First-principles data

compound & case & theory & remark & indium-115 quadrupolar coupling C_Q [MHz] & electric-field-gradient (EFG) asymmetry η \\
\hline
amorphous InGaZnO4 (cooled at 3 K/ps) & In atom (bonded to 6 O at 2.09 to 2.34 Å), defect-free, quenched sample 5 & DFT-r2SCAN & such values missed their lab check, which had only other elements; a learned potential made the glass; the sign means little, as η is near 1 & -108 & 1 \\